Computed values

| Compound | Space group | Method | Formation energy per atom [eV per atom] | observed |
|---|---|---|---|---|
| tetragonal RhPb2 | I4/mcm, No. 140 | r2SCAN | -0.11 | - |
| tetragonal MnGeS2 | P4/mmm, No. 123 | r²SCAN+rVV10 | -0.62 | - |
| trigonal Tl3In3TeS2 | P31m, No. 157 | r²SCAN+rVV10 | -0.39 | - |
| Lu3ScPb2Te2 | R3m | r2SCAN | -0.97 | - |
| tetragonal MgAs2O4 | P42/mbc, No. 135 | r2SCAN | -1.82 | - |
| cubic TiW3 | Fm-3m, No. 225 | r2SCAN | -0.04 | - |
| Tl3VO3S | P63 | r2SCAN | -1.44 | - |
| trigonal CuGe2ICl2 | P-3m1, No. 164 | r²SCAN+D4 | -0.50 | - |
| YbCd2 | P63/mmc | r2SCAN | -0.36 | - |
| rhombohedral BaC2O2N2 | R-3, No. 148 | r²SCAN+rVV10 | -1.41 | - |
| tetragonal LaSc3Al4 | P4/mmm, No. 123 | r2SCAN | -0.44 | - |
| orthorhombic NbO2(ClO2) | Pnc2, No. 30 | r²SCAN+rVV10 | -1.53 | - |
| rhombohedral YPaC2 | R-3m, No. 166 | r2SCAN | -0.58 | - |
| orthorhombic KBiHgSe3 | Cmcm, No. 63 | r²SCAN+rVV10 | -0.66 | - |
| rhombohedral Sr2PtGa | R3m, No. 160 | r2SCAN | -0.74 | - |
| cubic MgIrSb | F-43m, No. 216 | r2SCAN | -0.45 | - |
| tetragonal Pt2ZnIn2Sn | P-4m2, No. 115 | r2SCAN | -0.54 | - |
| YbZnSi | P63/mmc | r2SCAN | -0.59 | - |
| tetragonal B2N | I-4m2, No. 119 | r2SCAN | -0.20 | - |
| orthorhombic BiOCl | Pnma, No. 62 | r²SCAN+rVV10 | -1.42 | BiOCl (P4/nmm): formation enthalpy = -87.7 kcal/mol (298 K) |
| tetragonal RbCaN | P4/nmm, No. 129 | r²SCAN+rVV10 | -0.38 | - |
| triclinic CsAsS2O8 | P1, No. 1 | r²SCAN+rVV10 | -1.54 | - |
| tetragonal LiAcSb2Te | P4/nmm, No. 129 | r²SCAN+rVV10 | -1.06 | - |
| Zr2Ge2SbTe | P21/m | r2SCAN | -0.76 | - |